{"formula": "amorphous indium gallium zinc oxide with an atomic ratio of In:Ga:Zn = 1:1:4", "case": "Zn atom (neighbours O at 1.97, 2.04, 2.06 and 2.37 Å; H at 1.78 Å; nearest metal Zn at 2.98 Å; 1.78 Å from the defect) at an O vacancy holding two H (charge +2; as one H on metal and a hydroxyl; the missing O was bonded to 2 In and 2 Zn; nearest metals In at 1.9 Å, Zn at 2.1 Å, Zn at 2.2 Å, Ga at 3.1 Å and In at 3.2 Å)", "xc": "HSE06 ΔSCF on r²SCAN geometries", "remark": "not checked against measurements; a learned potential made the glass; without the cell's charged background, about 0.2 eV higher per unit of positive charge", "core-level Zn 2p binding-energy shift (relative to its element's mean in the defect-free film) [eV]": 0.58}
{"formula": "a-GaZnO (Ga:Zn = 1:5)", "case": "Zn atom (with a share of the trapped electrons; neighbours O at 1.92, 1.97 and 2.11 Å; nearest metal Zn at 2.38 Å; 1.75 Å from the defect) at an O vacancy (charge 0; the missing O was bonded to 4 Zn; nearest metals Zn at 1.6 Å, Zn at 1.7 Å, Zn at 1.9 Å, Zn at 2.4 Å and Zn at 3.1 Å)", "xc": "LAK ΔSCF on r²SCAN geometries", "remark": "not checked against measurements; a learned potential made the glass", "core-level Zn 2p binding-energy shift (relative to its element's mean in the defect-free film) [eV]": -0.67}
{"formula": "a-InZnO (In:Zn = 1:2)", "case": "Zn atom (with a share of the trapped electrons; neighbours O at 1.95, 2.01 and 2.05 Å; nearest metal In at 2.56 Å; 4.64 Å from the defect) at interstitial H (charge -1; as a hydroxyl; nearest metals Zn at 2.5 Å, Zn at 2.7 Å, In at 2.8 Å, Zn at 2.8 Å and In at 3.1 Å)", "xc": "r²SCAN ΔSCF", "remark": "not checked against measurements; a learned potential made the glass; it may ionize in a larger cell; metals trap two of the electrons, and in HSE06 such forms are almost never as stable as charge +1; includes a lasting rearrangement of the glass; without the cell's charged background, about 0.2 eV higher per unit of positive charge", "core-level Zn 2p binding-energy shift (relative to its element's mean in the defect-free film) [eV]": 0.12}
{"formula": "InGaZnO4 (amorphous, low density, 5.24 g/cm³)", "case": "Zn atom (neighbours O at 1.93 and 1.96 Å; H at 1.62 Å; nearest metal Ga at 2.65 Å; 1.59 Å from the defect) at an O vacancy with one H 2.4 Å away (charge -1; as H on metal; the missing O was bonded to 1 Ga and 2 Zn; the metals nearest to the vacant site are Zn at 1.5 Å, Ga at 1.6 Å, Zn at 1.6 Å, Zn at 3.5 Å and Ga at 3.6 Å)", "xc": "r²SCAN ΔSCF", "remark": "not checked against measurements; a learned potential made the glass; metals trap two of the electrons, and in HSE06 such forms are almost never as stable as charge +1; without the cell's charged background, about 0.2 eV higher per unit of positive charge", "core-level Zn 2p binding-energy shift (relative to its element's mean in the defect-free film) [eV]": -0.26}